Q: What does r2SCAN+rVV10 give for CrNi<sub>8</sub> (I4/mmm, #139)?
A: The work of adhesion to the MgO(001) surface from r2SCAN with the rVV10 van der Waals correction is 1.17 J/m2, the interface energy γ<sub>int</sub> on MgO(001) from r²SCAN+rVV10 is 3.02 J/m2 and the W<sub>ad</sub>/W<sub>coh</sub> with MgO(001) (r²SCAN+rVV10) is 0.20.

Q: What does r2SCAN+rVV10 give for Co3Ir2 (C2/m)?
A: The work of adhesion to the MgO(001) surface from r2SCAN with the rVV10 van der Waals correction is 1.29 J/m2, the interface energy γ<sub>int</sub> on MgO(001) from r²SCAN+rVV10 is 2.51 J/m2 and the W<sub>ad</sub>/W<sub>coh</sub> with MgO(001) (r²SCAN+rVV10) is 0.25.

Task: estimate the r2SCAN+rVV10 result for TaFeSi (Pnma, #62).
Answer: work of adhesion to the MgO(001) surface from r2SCAN with the rVV10 van der Waals correction 1.04 J/m2, interface energy γ<sub>int</sub> on MgO(001) from r²SCAN+rVV10 3.22 J/m2 and W<sub>ad</sub>/W<sub>coh</sub> with MgO(001) (r²SCAN+rVV10) 0.17

Q: What does r2SCAN+rVV10 give for Sc<sub>3</sub>SbTe<sub>2</sub> (R-3m, #166) (partner: MgO(001), face: (1 0 1))?
A: The work of adhesion to the MgO(001) surface from r2SCAN with the rVV10 van der Waals correction is 0.75 J/m2 and the W<sub>ad</sub>/W<sub>coh</sub> with MgO(001) (r²SCAN+rVV10) is 0.36.

Q: What does r2SCAN+rVV10 give for Rh<sub>2</sub>ZrSi (Cmcm, #63)?
A: The work of adhesion to the MgO(001) surface from r2SCAN with the rVV10 van der Waals correction is 1.24 J/m2, the interface energy γ<sub>int</sub> on MgO(001) from r²SCAN+rVV10 is 2.53 J/m2 and the W<sub>ad</sub>/W<sub>coh</sub> with MgO(001) (r²SCAN+rVV10) is 0.25.

Q: What does r2SCAN+rVV10 give for V<sub>6</sub>Cr<sub>5</sub>Co (Immm, #71) (partner: MgO(001), face: (0 1 0))?
A: The work of adhesion to the MgO(001) surface from r2SCAN with the rVV10 van der Waals correction is 2.38 J/m2 and the W<sub>ad</sub>/W<sub>coh</sub> with MgO(001) (r²SCAN+rVV10) is 0.40.

Q: What does r2SCAN+rVV10 give for LaPtGe<sub>2</sub> (Immm, #71) (partner: MgO(001))?
A: The work of adhesion to the MgO(001) surface from r2SCAN with the rVV10 van der Waals correction is 0.72 J/m2, the W<sub>ad</sub>/W<sub>coh</sub> with MgO(001) (r²SCAN+rVV10) is 0.27 and the interface energy γ<sub>int</sub> on MgO(001) from r²SCAN+rVV10 is 1.86 J/m2.